First-principles data

[PBEsol] triclinic Pt4Cu5Ge [#2]: lowest optical phonon at the zone centre (negative if imaginary) = 70.79 cm⁻¹
[PET-OMAD-S (machine-learned potential)] tetragonal TiNbRu2 [#123]: lowest optical phonon at the zone centre (negative if imaginary) = 73.39 cm⁻¹
[PBEsol] cubic FeCoGaSi [#216]: lowest optical phonon at the zone centre (negative if imaginary) = 233.7 cm⁻¹
[EAM (force field)] orthorhombic Co2PtNi4 [#44]: lowest optical phonon at the zone centre (negative if imaginary) = 61.11 cm⁻¹
[PET-OMat-S (machine-learned potential)] Ru4Ni3 [C2/m]: lowest optical phonon at the zone centre (negative if imaginary) = 113.8 cm⁻¹
[EAM (force field)] monoclinic Pd4Au2Cu5 [#12]: lowest optical phonon at the zone centre (negative if imaginary) = 72.63 cm⁻¹
[PBEsol] Fe2Ir3 [R-3m]: lowest optical phonon at the zone centre (negative if imaginary) = 63.54 cm⁻¹
[MACE-MPA-0 (machine-learned potential)] monoclinic Ru2O5 [#12]: lowest optical phonon at the zone centre (negative if imaginary) = 133.8 cm⁻¹
[PBEsol] monoclinic Ni3Cu4 [#12]: lowest optical phonon at the zone centre (negative if imaginary) = 35.67 cm⁻¹
[Stillinger-Weber (force field)] orthorhombic HgZn2S2Te [#44]: lowest optical phonon at the zone centre (negative if imaginary) = 71.69 cm⁻¹
[PBEsol] tetragonal LaBiO2Te [#107]: lowest optical phonon at the zone centre (negative if imaginary) = 54.43 cm⁻¹
[Stillinger-Weber (force field)] monoclinic CdHgZnSe3 [#8]: lowest optical phonon at the zone centre (negative if imaginary) = 68.00 cm⁻¹
[PBEsol] orthorhombic ordered Rb0.6Li0.4I [#71]: lowest optical phonon at the zone centre (negative if imaginary) = 23.76 cm⁻¹
[PBEsol] trigonal SrBeAsH [#156]: lowest optical phonon at the zone centre (negative if imaginary) = 148.3 cm⁻¹
[PBEsol] tetragonal Ag3SiTe4 [#121]: lowest optical phonon at the zone centre (negative if imaginary) = 31.78 cm⁻¹
[PBEsol] Pd4Ge [Cmmm]: lowest optical phonon at the zone centre (negative if imaginary) = 105.9 cm⁻¹